According to r2SCAN+D3(BJ), SnGeO4 [P2] (remark: doubtful: it includes the strain energy of another functional's geometry) has an energy of formation of -1.64 eV/atom.
According to AM05, tetragonal MoWGe2Si2 [P4mm] has a density of states within about 0.4 eV of the Fermi level of 0.202 states/eV per atom.